{"compound": "β-Si3N4(0001) with 6.0 NH2 and 6.0 NH per nm²", "system": "N atom (in C8H24N4Ta; bonded to 2 C and Ta; accepting an H bond from N; one of 4 alike) of the adsorbed product of the step N-H* + Ta(NMe2)5 → N-Ta(NMe2)4* + HNMe2, coverage 0.67 per nm²", "method": "PBEsol ΔSCF on r2SCAN+rVV10 geometries", "remark": "not checked against measurements; the product may have lower forms", "core-level N 1s binding-energy shift relative to N bonded to 2 C and Ta in gaseous Ta(NMe2)5, a mean over 5 such atoms [eV]": -1.26}
{"compound": "OH/H-terminated Si(100)-(2×1) (one of each per dimer, all OH on the same side of the dimer row)", "system": "N atom (in C11H24N3Zr; bonded to 2 C and Zr; accepting an H bond from O; one of 2 alike) of reacted ZrCp(NMe2)3 (turned into C11H24N3Zr (with H from the slab, on O)), adsorbate coverage of 0.85 per nm²", "method": "HSE06 ΔSCF on r2SCAN+rVV10 geometries", "remark": "not checked against measurements; the surface is metastable, as it has a lower form; other products may be lower", "ΔEB(N 1s) referenced to the mean of 3 N atoms bonded to 2 C and Zr in gas-phase CpZr(NMe2)3 [eV]": -0.68}
{"compound": "AlN", "system": "yttrium–boron complex (YAl–BAl), charge 0, atom: N with 1 B at 1.47 Å, 2 Al at 1.89 Å and 1 Y at 2.21 Å, 1.5 Å from the defect", "method": "r2SCAN ΔSCF", "remark": "such values missed their lab check", "ΔEB(N 1s) relative to the perfect crystal [eV]": 0.07, "N 1s BE shift due to initial-state effects, relative to the perfect lattice [eV]": 0.07, "final-state contribution to the N 1s core-level shift relative to the perfect crystal [eV]": 0.00}
{"compound": "Si3N4 on the polar faces of GaN", "system": "N atom (bonded to 3 Si at 1.68 to 1.81 Å; 2.8 Å from the defect's centre; 5.1 Å into the amorphous Si3N4 from the interface at the Ga face (0001) of GaN) at an N dangling bond (backed by two Si) (charge -1; 3.2 Å into the amorphous Si3N4 from the interface at the Ga face (0001) of GaN) in a stack", "method": "r2SCAN ΔSCF on HSE06 geometries", "remark": "atoms' shifts narrowly missed their lab check; one small model of the interface; the defect has rebonded away from its first site; includes this model's interface dipole", "N 1s binding energy minus its average over interior sites of the GaN without the defect [eV]": -0.13}
{"compound": "aminated monoclinic HfO2(001), with 3.8 bridging NH2 and 3.8 bridging OH per nm²", "system": "N atom (in C8H25N4Sn; bonded to H, 2 C and Sn; donating an H bond to O) of reacted Sn(NMe2)4 (turned into C8H25N4Sn (with H from the slab, on Hf and N)), coverage 0.95 per nm²", "method": "HSE06 ΔSCF on r2SCAN+rVV10 geometries", "remark": "not checked against measurements; the surface is metastable, as it has a lower form; other products may be lower", "N 1s binding energy shift with respect to N bound to 2 C and one Sn in gas-phase TDMASn [eV]": 1.01}
{"compound": "clean (10-10)-oriented GaN surface", "system": "N atom (bonded to 2 C and Sn, and to Ga of the surface; one of 2 alike) of intact adsorbed Sn(NMe2)4, adsorbate coverage of 1.01 per nm²", "method": "PBEsol ΔSCF on r2SCAN+rVV10 geometries", "remark": "not checked against measurements", "N 1s binding energy shift with respect to N bound to 2 C and one Sn in gas-phase TDMASn [eV]": 0.15}
{"compound": "(101) facet of SiO₂ in the α-cristobalite phase capped with 4.9 F per nm²", "system": "N atom (bonded to 2 C and Si) of intact adsorbed SiMe2(NMe2)2, adsorbate coverage of 0.61 per nm²", "method": "PBEsol ΔSCF on r2SCAN+rVV10 geometries", "remark": "not checked against measurements", "ΔEb(N 1s) vs. N bound to 2 C and one Si in gaseous (CH3)2Si[N(CH3)2]2 [eV]": 1.17}